First-principles data

single Al atom adsorbed on Ag(110) by DFT-PBEsol (remark: the same calculation in r2SCAN+rVV10 missed its lab check on barriers) => hopping barrier along the easiest diffusion direction 0.229 eV, adatom migration barrier for hopping in the second most favourable direction 1.018 eV, exchange diffusion barrier with a surface atom 0.190 eV